First-principles data

monoclinic hafnium oxide (P2<sub>1</sub>/c, No. 14), Sc<sub>Hf</sub>-Vac<sub>O</sub>, lowest-energy configuration for each charge state
functional: DD-r2SCAN
remark: the supercell may bias an open shell's anisotropy; not checked against measurements
minimum principal component of the elastic dipole tensor for q = 0 (positive = expansive): -4.1 eV
P<sub>2</sub> (q = 0), elastic dipole tensor eigenvalue with P<sub>1</sub> ≤ P<sub>2</sub> ≤ P<sub>3</sub> (positive for expansion): -1.7 eV
P<sub>1</sub> in the 0 charge state (elastic dipole principal values ordered P<sub>1</sub> ≥ P<sub>2</sub> ≥ P<sub>3</sub>, positive for dilatation of the crystal): -0.2 eV

rearranged form of amorphous SiO2 with OH, then modified (added HCl: 1.4 per nm²), recoil ejection of H2O from the surface, kick along the outward normal to the group H2O as a whole, which has no covalent bonds to the surface and whose O lies 2.30 Å below the highest atom, 1.45 nm² cell at 0 K, one trajectory after a recoil of 1.096 eV
functional: r2SCAN molecular dynamics
remark: may be off, as the trajectory didn't conserve energy well; a learned potential made the glass
normal component of the H<sub>2</sub>O kinetic energy after 16.3 fs: 0.97 eV
normal component of the H<sub>2</sub>O kinetic energy after 31.3 fs: 0.93 eV
normal component of the H<sub>2</sub>O kinetic energy after 47.8 fs: 0.84 eV
normal component of the H<sub>2</sub>O kinetic energy after 65.09 fs: 0.70 eV
normal component of the H<sub>2</sub>O kinetic energy after 83.91 fs: 0.56 eV
normal component of the H<sub>2</sub>O kinetic energy after 104.91 fs: 0.45 eV

clean Mo(110), intact adsorbed Ta(NtBu)(NEt2)3, adsorption density 0.65 nm⁻²
functional: r2SCAN on r2SCAN+rVV10 geometries
adsorbate-modified work function: 3.01 eV

gaseous Pt(PF3), name: (trifluorophosphine)platinum
functional: binary-encounter-Bethe (BEB) theory on G0W0 levels//ωB97X-D3(BJ)
remark: not checked against measurements
total electron-impact ionization cross section at 10 eV: 0.369 Å²
total electron-impact ionization cross section at 12 eV: 1.37 Å²
total electron-impact ionization cross section at 15 eV: 2.85 Å²
total electron-impact ionization cross section at 20 eV: 5.26 Å²
total electron-impact ionization cross section at 30 eV: 9.09 Å²
total electron-impact ionization cross section at 50 eV: 12.4 Å²

cubic lanthanum oxide, Au<sub>i</sub> center
functional: r2SCAN with HSE06 band edges
remark: a lower state may be missing; the carriers may be the host's own
ZPL position for electron capture by a center of charge +3: 3.47 eV
E<sub>rel</sub> (e⁻ capture at q = +3): 1.48 eV
average phonon energy ⟨ħω⟩ for electron trapping at a defect of charge +3: 58 meV
Huang–Rhys factor (lower bound) for electron capture in the +3 charge state: 25.6
classical electron capture barrier ΔE<sub>b</sub> (initial charge +3): 0.67 eV
emission FWHM at 300 K for electron capture in charge state +3: 0.77 eV

hydroxylated alpha-Al<sub>2</sub>O<sub>3</sub> (0001) carrying 15.3 × 10¹⁴ bridging OH/cm², band of the O-H stretch of hydrogen-bonded OH bonded to two Al (one mode per cell) at the reacting site after the step O-H* + O-Hf(OH)3* → (O)2Hf(OH)2* + H2O (earlier: HfCl4 binds at O-H and loses Cl as HCl, then H2O replaces the grafted group's Cl with OH, releasing HCl (three times)), cell area 1.4 nm²
functional: r2SCAN+rVV10
remark: not checked against measurements; the product may have lower forms
IR intensity per cell from the dynamic dipole normal to the surface: 0.0 km/mol

Ge(111) with a single hydrogen atom chemisorbed on each first-layer germanium atom, etch step (*Ge)GeH2Cl + HF(g) → *GeH + GeH2ClF(g) (HF breaking the last Ge-Ge back bond), 1.25 nm² surface cell
functional: transition-state theory on rev-vdW-DF2//r2SCAN+rVV10
remark: r2SCAN+rVV10 missed its lab check on barriers
log10 of the reaction rate per free site in s⁻¹ from the gas phase at 1 Torr and 25 °C: -21.8
log10 of the reaction rate per free site in s⁻¹ from the gas phase at 1 Torr and 250 °C: -11.2
log10 of the reaction rate per free site in s⁻¹ from the gas phase at 1 Torr and 600 °C: -5.5
log10 k (k in s⁻¹, reaction from the adsorbed state, 25 °C): -17.0
log10 k (k in s⁻¹, reaction from the adsorbed state, 250 °C): -4.6
log10 k (k in s⁻¹, reaction from the adsorbed state, 600 °C): 2.0